Task: estimate the HSE06 result for a Sb atom occupying a Zn lattice site in ZnTe (space group No. 216) (net spin 0 μB at charge +1 and 1 μB at charge 0) (remark: other motions may carry the capture; one vibration describes it poorly; such barriers missed their lab check, and real ones can be far lower).
Answer: Marcus capture barrier (hole capture at charge 0) 0.15 eV

Q: What does r2SCAN on r2SCAN+rVV10 geometries give for a surface Hf atom (bonded to 6 O, and to I of the adsorbate; 3.1 Å below the adsorbate-free surface's top heavy atom) beside intact adsorbed SiI4 on amorphous HfO$_2$ surface with OH at an areal density of 6.7 nm⁻² (coverage 0.84 per nm²) (remark: one small patch, and a learned potential made the glass; at best metastable, as a reacted form is lower)?
A: The Bader charge of Hf (ground state) is 2.63 e and the Bader charge of Hf (with the core hole, counting its charge) is 2.73 e.

Task: estimate the r2SCAN+rVV10 result for the etch step (*CH2)SiF3 + HF(g) + NH3(g) → *CH3 + NH3(g) + SiF4(g) (HF breaking the last Si-C back bond, with NH3 as the proton's relay) on α-cristobalite SiO2(101) with 4.9 single silanols per nm² (1.63 nm² cell).
Answer: zero-point correction to the reaction energy (from the separated reactants to the separated products) 0.07 eV

Task: estimate the r2SCAN result for an O atom (bonded to 1 In and 3 Zn; 3.91 Å from the defect) at interstitial H (charge -1; as H on metal; nearest metals Zn at 1.6 Å, Zn at 2.4 Å, Zn at 2.4 Å, Zn at 2.7 Å and Zn at 3.2 Å) in amorphous In-Zn-O with In:Zn = 1:3 (remark: not checked against measurements; a learned potential made the glass; usually not the lowest form at this charge; includes a lasting rearrangement of the glass; without the cell's charged background, about 0.2 eV higher per unit of positive charge; with the core hole its sign may differ).
Answer: initial-state O 1s binding-energy shift (relative to its element's mean in the defect-free film) 0.23 eV and initial-state O 1s binding-energy shift (relative to the same atom without the defect) 0.02 eV

Task: estimate the r2SCAN on HSE06 geometries result for Ni on Al's site in wurtzite AlN (space group P63mc) (charge 0, spin 3/2, about C3v symmetry, nucleus: Al with 4 N at 1.89 to 1.90 Å, 3.07 Å from the atom with the most spin, mean of 3 alike).
Answer: quadrupole coupling eQVzz/h of ²⁷Al 1.79 MHz and net spin on the atom (in its Voronoi cell) 0.006 electrons

Task: estimate the r2SCAN + T-matrix and Boltzmann transport result for Sn on C's site in 3C-SiC (space group F-43m) (charge +2, 2 unpaired electrons, no free-carrier scattering, 1e20 defects/cm³) (remark: this method missed its lab check on dopants that give free carriers; the defect's scattering is probably a little low; leaves out scattering by the defect's spin or reorientation; may not be converged in the phonon mesh; rough, as its electronic state depends on the k-points).
Answer: reduction of the lattice thermal conductivity at 300 K 70 % and added thermal resistivity at 300 K 4.6 m K/kW

Q: What does r2SCAN give for interstitial He in Nb (space group Im-3m) (in the lowest form on its migration path) (remark: the same calculation in PBEsol missed its lab check)?
A: The relaxation volume is 6.8 Å³.

Task: estimate the rev-vdW-DF2 result for adsorbed CHCCCHO on Ir(100) (remark: this method missed its lab check).
Answer: formation energy (against CH4(g), H2O(g) and H2(g)) 4.41 eV

Q: What does one-shot HSE06 on r2SCAN+rVV10 orbitals and geometries give for a free-standing Hf$_{0.5}$Zr$_{0.5}$O$_2$ slab (parent phase: polar orthorhombic Pca21, orientation: (010), cation layers: 8) (polar axis c, Hf and Zr in alternate planes, with 2 H2O taken up on each face per 27 Å² cell) (remark: not checked against measurements)?
A: The energy relative to the bulk monoclinic (P21/c) phase and free H2O at 0 K is 53.6 meV per cation.

Q: What does PBEsol on r2SCAN geometries give for vacancy-mediated vanadium diffusion in AlTi$_2$N (space group No. 194) (on Al's site, paired with a vacancy of Al) (remark: not checked against measurements; an upper bound; activation energies built on it missed their lab check)?
A: The migration barrier (within the (001) plane) is 0.92 eV and the top of the highest hop in which the guest moves (above the lowest guest-vacancy pair) is 0.81 eV.

Task: estimate the rev-vdW-DF2 result for an ordered monolayer of the alcohol C12H26O (R-OH → RO* + ½ H2, R = dodecyl) on bare Ta(110) (remark: this kind of calculation missed its lab check).
Answer: packing density with the lowest energy per molecule (out of 3.72, 4.35 and 5.21) 3.72 molecules/nm²

Task: estimate the ωB97X-D3(BJ) result for gaseous Nb(iPr)Cl4 (name: tetrachloro(isopropyl)niobium).
Answer: Nb-C distance (center to ligand) 2.138 Å, shortest Nb-Cl distance (center to ligand) 2.257 Å, longest Nb-Cl distance (center to ligand) 2.319 Å, smallest C-Nb-Cl angle 86 degrees, largest C-Nb-Cl angle 120 degrees and smallest Cl-Nb-Cl angle 90 degrees

Q: What does r2SCAN give for an extra Ag atom in amorphous La2Si2O7 (charge +2, mean over cells' lowest sites) (remark: this method missed its lab check; a learned potential made the glass)?
A: The distance from Ag to its nearest atom is 2.05 Å.

Task: estimate the HSE06 on r2SCAN geometries result for ZnSe (F-43m) at 6.25% I occupancy of the Se site (1.4×10²¹ I atoms per cm³) (periodic array of neutral dopants, at the undoped r2SCAN lattice, no spin-orbit coupling) (remark: this method missed its lab check).
Answer: calculated change in the band gap (undoped host with as many electrons in jellium) -0.135 eV

Task: estimate the PBEsol result for nitrogen displaced off-center from the silicon lattice site in ZrSi$_2$ (space group No. 63) (the 4c Si site whose nearest neighbor is Si at 2.39 Å) (remark: not checked against measurements; only metastable, as the same atoms are lower as a pair).
Answer: formation energy relative to that of N's most stable site (extreme Zr-rich limit, where a native defect costs no energy) 0.09 eV and formation energy relative to that of N's most stable site (extreme Si-rich limit, where a native defect costs no energy) 2.46 eV

Q: What does ωB97M-V//r2SCAN+rVV10 give for the reaction N2H4(g) → NH2* + NH2* (dissociative adsorption; NH2 goes to the Ga atom and NH2 to the N atom) at two bonded surface atoms (bare Ga and bare N) on clean GaN(10-10) (1.32 nm² cell) (remark: r2SCAN+rVV10 missed its lab check on barriers; its electronic state is in doubt)?
A: The activation barrier (from the adsorbed state) is 3.67 eV, the transition-state energy (relative to the separated reactants) is 1.56 eV and the reverse barrier is 3.58 eV.

Task: estimate the PBEsol on HSE06 geometries result for a Mo atom occupying an Al lattice site in alpha-Al$_2$O$_3$ (space group No. 167) (charge +2, spin 1/2, about C1 symmetry, nucleus: Mo with 6 O at 1.81 to 2.02 Å, part of the defect and with the most spin).
Answer: net spin on the atom (in its Voronoi cell) 0.735 electrons

Task: estimate the r2SCAN result for an O atom (bonded to 2 Ga; 3.03 Å from the defect) at an O vacancy holding two H (charge 0; as two H on metals; the missing O was bonded to 2 Ga and 1 Zn; nearest metals Ga at 2.0 Å, Zn at 2.0 Å, Ga at 2.3 Å, Ga at 3.2 Å and Ga at 3.2 Å) in amorphous Ga-Zn-O with Ga:Zn = 2:1 (remark: such values missed their lab check; a learned potential made the glass).
Answer: quadrupole coupling C_Q of ¹⁷O -5.50 MHz and field-gradient asymmetry η 0.73

Q: What does r2SCAN give for an O atom (bonded to 1 In, 2 Ga and 2 Zn; to 1 In, 1 Ga and 2 Zn without the defect; 2.32 Å from the defect) at an O vacancy (charge +2; the missing O was bonded to 2 Ga and 1 Zn; nearest metals Ga at 2.0 Å, Zn at 2.2 Å, Ga at 2.2 Å, Ga at 2.9 Å and Ga at 2.9 Å) in amorphous In-Ga-Zn-O (In:Ga:Zn = 1:3:2) (remark: such values missed their lab check; a learned potential made the glass)?
A: The quadrupole coupling C_Q of ¹⁷O is -1.08 MHz and the field-gradient asymmetry η is 0.57.

Q: What does B3LYP-D4/C-PCM give for the aqueous cleavage of the Ti-O bond of Ti(OH)3-OSi(OH)3 (a cluster model of a silicate of Ti) by HF2⁻ (3 further explicit waters, etchant at 1 mol/L, a path on which the metal first binds the new group) (remark: this method missed its lab check; the metal has fewer neighbors than in many solids, so may react far more easily than its film; the metal may hold too few waters; ωB97M-V's barriers on metals are below measured ones; forms with a further bridge, which can be much lower, were left out)?
A: The Gibbs energy rise at 25 °C (between the two points that set ωB97M-V's barrier) is 12.8 kJ/mol.

Task: estimate the rev-vdW-DF2 result for C2H5 adsorbed on Rh(111) precovered with 2.5 Me-amd per nm² (1.57 nm² cell, Me-amd: N,N'-dimethylacetamidinate).
Answer: net Bader charge on the adsorbate -0.18 e, work function change on adsorption 0.00 eV and highest harmonic wavenumber of the adsorbate 2992 cm-1

Task: estimate the r2SCAN on r2SCAN+rVV10 geometries result for intact adsorbed CH2 on (2×1)-reconstructed Si(100) surface with each dimer atom capped by one Cl (coverage 0.85 per nm²) (remark: at best metastable, as a reacted form is lower).
Answer: shift of the vacuum level by the adsorbate (relative to the adsorbate-free surface) -0.47 eV

Q: What does optB88-vdW//rev-vdW-DF2 give for the reaction NiCp(NO)* → Ni(cyclo[CCHCHCHCH])(NO)* + H* on Ni-terminated δ-Ni2Si(100) (axes b < a < c) (remark: the same calculation in rev-vdW-DF2 missed its lab check; an adsorbate's ring lies on the surface, and has nearly left its metal)?
A: The activation barrier from the adsorbed reactant is 1.21 eV.

Q: What does r2SCAN give for an O atom (bonded to 4 In; 2.77 Å from the defect) at an O vacancy holding one H (charge +1; as H on metal; the missing O was bonded to 3 In and 1 Zn; nearest metals In at 2.2 Å, In at 2.3 Å, Zn at 2.5 Å, In at 2.6 Å and Ga at 3.3 Å) in amorphous In-Ga-Zn oxide (In:Ga:Zn = 4:1:1) (remark: not checked against measurements; a learned potential made the glass; without the cell's charged background, about 0.2 eV higher per unit of positive charge; with the core hole its sign may differ)?
A: The initial-state O 1s binding-energy shift (relative to its element's mean in the defect-free film) is 0.04 eV and the initial-state O 1s binding-energy shift (relative to the same atom without the defect) is 0.20 eV.